Simulation summary

* CsLiCdTe2 (100) (space group I-4m2), thickness t = 11.5 Å: r2SCAN ionisation energy 4.56 eV
* YSc4N5 (space group C2/m), (100) surface, 18.6 Å film: PBEsol ionisation energy 3.84 eV
* ScInZnSe3 (010) (space group P2_1/m), thickness t = 3.9 Å: r2SCAN ionisation energy 5.92 eV
* RhPoAt (space group C2/m), sheet, 2 layers: r2SCAN+D3(BJ) ionisation energy 4.53 eV
* CsCdAs, (100)-oriented film, roughly 9 angstroms thick, using the ordered phase's crystallographic axes, outermost arsenic atoms replaced by bismuth: SCAN+rVV10 ionisation energy 2.86 eV
* Li3NbO4 (lithium orthoniobate) (space group Pmn2_1), (110) surface, thickness t = 8.5 Å: LDA ionisation energy 6.68 eV
* Ir2S3 (iridium(III) sulfide) (space group Pbcn), (010) surface, thickness t = 9.0 Å: mBEEF ionisation energy 5.61 eV
* In2O3 (indium oxide) (space group R-3), (11-20) surface, thickness t = 5.5 Å: HSE06 ionisation energy 7.49 eV; vs experiment: In2O3 (Ia-3): ionisation energy 8.15 eV
* SnGeBi4Te8, free-standing 2D crystal: PBEsol ionisation energy 4.93 eV
* Bi2In3SbTe9 (space group Cm), free-standing 2D crystal, thickness 1 layer: r2SCAN+D3(BJ) (remark: doubtful) ionisation energy 5.42 eV
* AlB3As4 (space group R3m), (11-20) surface, 7.0 Å film: r2SCAN+SOC ionisation energy 5.33 eV
* NaZnAsO4 (space group I-4), (100) surface, 12.8 Å film: HSEsol ionisation energy 8.15 eV